Calculated properties

compound & space group & case & functional & remark & calculated band gap [eV] & measured \\
\hline
Zn2GeTe4 & I-42m & - & LDA & doubtful: the gap is so narrow that the bands may be crossed or inverted & 0.11 & - \\
TaNb2MoC4 & #8 & +3.6% shear strain between [100] and [010] & HSE06 & - & 0.00 & - \\
NiCu5 & #65 & at 5 GPa & LDA & - & 0.00 & - \\
C38H22 & #14 & - & HSE06+D3(BJ) & doubtful: the cell isn't fully relaxed & 1.89 & - \\
V2GaC & P63/mmc & -1.2% biaxial strain in the (10-10) plane & PBEsol & - & 0.00 & - \\
ZnCdVN3 & #8 & - & LAK & - & 1.64 & - \\
LaAgSeSO8 & #156 & +1.2% biaxial strain in the (0001) plane & HSEsol & - & 4.74 & - \\
PdGa2F8 & #12 & at 1 GPa & HSE06 & - & 2.79 & - \\
TiMo5NiPt & Pmm2 & on the lattice of TiTa5NiPt & PBEsol & - & 0.00 & - \\
Sr2Au3Ag4 & Fmmm & - & HSE06 & - & 0.00 & - \\
VMoPd8 & #83 & - & HSEsol & - & 0.00 & - \\
CuAl2PSe2 & #119 & - & HSE06 & - & 2.09 & - \\
V3Te2Se4 & #8 & -2% uniaxial strain along [010] & TASK & - & 0.00 & - \\
GeH3F & #14 & - & HSE12s & - & 7.23 & - \\
SnW3S3Se5 & #156 & - & v2-sregTM & - & 0.00 & - \\
monoclinic Ag2CO3 & - & - & HSE06 & - & 2.07 & band gap = 2.5 eV (monoclinic) \\
Au2CdGeS4 & #31 & - & WC & - & 0.99 & - \\
Sr2ZnO3 & P-3m1 & - & HSE06 & - & 4.01 & - \\
Ru4ZnGa5 & #123 & - & LDA & - & 0.00 & - \\
RaMnTeO6 & #149 & at 4 GPa & DD-r2SCANH & - & 4.69 & - \\
RbInI4O12 & #5 & - & AM05 & - & 2.95 & - \\
Hg3Pb4S3Se4 & #160 & - & HSE06 & - & 0.33 & - \\
WNi3 & #59 & - & HSE03 & - & 0.00 & - \\
cubic K2SnCl6 & - & +1% biaxial strain in the (001) plane & LDA & - & 1.91 & - \\